CoCl(C2H4)⁺ formation from gas-phase CoCl2(C2H4) (e⁻ + CoCl2(C2H4) → CoCl(C2H4)⁺ + Cl + 2e⁻) by ωB97M-V//ωB97X-D3(BJ) (remark: not checked against measurements) => thermodynamic threshold (T = 0 K) 11.22 eV